First-principles data

When P4/nmm BiOCl(001) on P42/ncm AuI(001) is calculated with r2SCAN+rVV10, the W_sep is 0.187 J/m2, the shortest distance across the interface is 3.56 Å and the interface dipole is 0.0175 eV.

We ran r2SCAN+rVV10 on Fm-3m RbF(100) on R-3m LaCuO2(01-12) and found that its W_sep is 0.563 J/m2, its shortest distance across the interface is 2.63 Å and its interface dipole is -1.98 eV.

We ran r2SCAN+rVV10 on NaBr(100)/SnF3(100) and found that its W_sep is 0.348 J/m2, its shortest distance across the interface is 2.19 Å and its interface dipole is -0.387 eV.

We ran r2SCAN+rVV10 on NaF(100)/c-BN(100) and found that its W_sep is 0.674 J/m2, its shortest distance across the interface is 1.50 Å and its interface dipole is -2.62 eV.

We ran r2SCAN+rVV10 on P63/mmc Ti(0001) on P6/mmm Li3N(10-10) (remark: this method failed a lab check: work of separation) and found that its W_sep is 1.90 J/m2.

When P63/mmc V2AlC(10-10) on P42/mnm GeO2(110), fit 2 is calculated with r2SCAN+rVV10 (remark: this method failed a lab check: work of separation), the W_sep is 1.67 J/m2.

When P63/mmc BN(0001) on F-43m BAs(110), fit 3 is calculated with r2SCAN+rVV10, the W_sep is 0.294 J/m2, the shortest distance across the interface is 3.39 Å and the interface dipole is -0.261 eV.

When Fm-3m Rh(110) on Ccce AuSn4(110) is calculated with r2SCAN+rVV10, the W_sep is 3.65 J/m2, the shortest distance across the interface is 2.54 Å and the ΔΦ (film relative to the substrate) is 0.273 eV.

When K2SiF6(110)/CdF2(110), fit 2 is calculated with r2SCAN+rVV10, the W_sep is 0.576 J/m2, the shortest distance across the interface is 2.30 Å and the interface dipole is 0.536 eV.

When ZnO(10-10)/AlN(10-10) is calculated with r2SCAN+rVV10, the W_sep is 4.36 J/m2, the shortest distance across the interface is 1.82 Å and the interface dipole is -0.0911 eV.

When PdS2(001)/BaNb2O6(021) is calculated with r2SCAN+rVV10, the W_sep is 0.340 J/m2, the shortest distance across the interface is 2.62 Å and the interface dipole is 0.331 eV.

When KZnF3(100)/WS2(0001) is calculated with r2SCAN+rVV10, the W_sep is 0.442 J/m2, the shortest distance across the interface is 2.74 Å and the interface dipole is 0.292 eV.

When InOF(100)/SiGe(110) is calculated with r2SCAN+rVV10, the W_sep is 2.05 J/m2, the shortest distance across the interface is 1.66 Å and the interface dipole is 0.713 eV.

When the C-terminated Ti3AlC(001) (antiperovskite structure)–Sc(0001) interface is calculated with r2SCAN+rVV10, the W_sep is 3.31 J/m2, the metal–substrate work of adhesion Wa (not exceeding 2σ_metal) is 3.00 J/m2, the θc is 0 deg and the interfacial separation is 2.09 Å.

We ran r2SCAN+rVV10 on SrF2(110)/MgGeP2(100) and found that its W_sep is 0.310 J/m2, its shortest distance across the interface is 1.72 Å and its interface dipole is -1.35 eV.

When Fm-3m Ir(111) on P63/mmc Nb2AlC(0001) is calculated with r2SCAN+rVV10, the W_sep is 6.40 J/m2, the shortest distance across the interface is 2.51 Å and the ΔΦ (film relative to the substrate) is 0.814 eV.

When Zr(10-11)/TiO(20-1) is calculated with r2SCAN+rVV10, the W_sep is 2.71 J/m2, the shortest distance across the interface is 2.30 Å and the ΔΦ (film relative to the substrate) is 0.960 eV.

When Fm-3m BaS(100) on I23 Bi12GeO20(100) is calculated with r2SCAN+rVV10, the W_sep is 0.730 J/m2, the shortest distance across the interface is 2.48 Å and the interface dipole is -0.898 eV.

When MgBr2(0001)/TiS2(0001) is calculated with r2SCAN+rVV10, the W_sep is 0.209 J/m2, the shortest distance across the interface is 3.42 Å and the interface dipole is -0.143 eV.

When Fm-3m ScN(100) on Fd-3m Gd2Ti2O7(100) is calculated with r2SCAN+rVV10, the W_sep is 0.753 J/m2, the shortest distance across the interface is 1.98 Å and the interface dipole is -0.327 eV.

We ran r2SCAN+rVV10 on V3Si(111)/hexagonal GaN(0001)A (remark: this method failed a lab check: work of separation) and found that its W_sep is 4.34 J/m2.

When Bi2MoO6(110)/Bi2TeO6(110) is calculated with r2SCAN+rVV10, the W_sep is 1.90 J/m2, the shortest distance across the interface is 1.99 Å and the interface dipole is -0.574 eV.

When BaS(100)/CuPN2(101) is calculated with r2SCAN+rVV10, the W_sep is 1.55 J/m2, the shortest distance across the interface is 2.17 Å and the interface dipole is -1.07 eV.

When Hf(10-10)/Cu(100) is calculated with r2SCAN+rVV10, the W_sep is 3.68 J/m2, the shortest distance across the interface is 2.54 Å and the ΔΦ (film relative to the substrate) is -0.666 eV.